First-principles data

Formula; System; Method; Remark; Result
aqueous-phase Si–H bond breaking induced by HF₂⁻ in the Si(GeH₃)F₂–H cluster representing SiGe; 1 M etchant, 3 more waters treated explicitly, associative channel; ωB97M-V/C-PCM//B3LYP-D4; "this method missed its lab check; in ωB97M-V/SMD it lies below a neighboring minimum, so is no barrier from that side"; ΔG_TS1 relative to the sum of the isolated reactants (Si–F bond making, T = 25 °C) 20.5 kJ mol⁻¹
aqueous-phase H₂O₂ oxidation of the Si(SiH₃)(OH)F-SiH₃ cluster model of Si at its Si-Si bond; stepwise oxidation mechanism, 3 additional explicit waters, etchant concentration 1 mol/L; LC-ωPBE-D3(BJ)/SMD//B3LYP-D4; "this method missed its lab check; in ωB97M-V/SMD it lies below a neighboring minimum, so is no barrier from that side"; G_rel of the Si–O bond-forming, H-transfer transition state TS1 (25 °C, zero at separated reactants) 39.2 kJ mol⁻¹
OH⁻-mediated Si–Ge bond scission in the SiGe model cluster SiF₃-GeH₃ in water; 1 M etchant, 3 more waters treated explicitly, associative channel; r²SCAN-D4/SMD//B3LYP-D4; "this method missed its lab check; no saddle was found, so a constrained structure stands in for it"; "ΔG_TS1 relative to the sum of the isolated reactants (Si–O bond making, T = 25 °C) 38.2 kJ mol⁻¹; G(TS4) − G(separated reactants) for Si–O bond formation at 25 °C -33.8 kJ mol⁻¹"
aqueous cleavage of the Si-O bond of Si(CH3)2-O in the ring Si(CH3)2O(SiH2O)2 (a cluster model of a low-k organosilicate) by HF; 1 M etchant, 3 more waters treated explicitly, associative channel; LC-ωPBE-D3(BJ)/SMD//B3LYP-D4; "this method missed its lab check; in ωB97M-V/SMD it lies below a neighboring minimum, so is no barrier from that side"; "relative Gibbs free energy of TS1 (Si-F bond forming and 2 H transfers, 25 °C, separated reactants set to zero) 84.3 kJ mol⁻¹; relative Gibbs energy of TS2 at 25 °C (Si-O cleavage and 2 H transfers, separated reactants set to zero) 87.0 kJ mol⁻¹"
aqueous cleavage of the Si-O bond of SiH-O at a corner of the cage Si4O6, whose other corners bear H (a cluster model of hydrogen silsesquioxane) by HF2⁻; 1 M etchant, 3 more waters treated explicitly, associative channel; PBE0-D3(BJ)/SMD//B3LYP-D4; "this method missed its lab check; no saddle was found, so a constrained structure stands in for it"; ΔG_TS1 relative to the sum of the isolated reactants (Si–F bond making, T = 25 °C) 33.0 kJ mol⁻¹
aqueous-phase Ge–H bond breaking induced by OH⁻ in the GeH(SiH₃)F–H cluster representing SiGe; 1 M etchant, 3 more waters treated explicitly, associative channel; r²SCAN-D4/SMD//B3LYP-D4; "this method missed its lab check; no saddle was found, so a constrained structure stands in for it"; ΔG_TS1 relative to the sum of the isolated reactants (Ge–O bond making, T = 25 °C) 36.2 kJ mol⁻¹
the aqueous cleavage of the Si-O bond of Si(OSiH3)2(NH2)-OSiH3 (a cluster model of silicon oxynitride) by F⁻; 3 further explicit waters, etchant at 1 mol/L, associative path; r²SCAN-D4/SMD//B3LYP-D4; "this method missed its lab check; in ωB97M-V/SMD it lies below a neighboring minimum, so is no barrier from that side"; ΔG_TS1 relative to the sum of the isolated reactants (Si–F bond making, T = 25 °C) 31.2 kJ mol⁻¹
HF attack on the germanium model cluster Ge(OH)₃-GeH₃ with Ge–Ge bond rupture in aqueous solution; 1 M etchant, 3 more waters treated explicitly, associative channel; LC-ωPBE-D3(BJ)/SMD//B3LYP-D4; "this method missed its lab check; in ωB97M-V/SMD it lies below a neighboring minimum, so is no barrier from that side"; "G_rel of the Ge–F bond-forming, H-transfer transition state TS1 (25 °C, zero at separated reactants) 48.2 kJ mol⁻¹; G_rel of the second TS (Ge–Ge bond rupture, 25 °C, zero at the isolated reactants) 171.1 kJ mol⁻¹; ΔG(separated reactants → H-transfer TS3) at 25 °C 153.1 kJ mol⁻¹"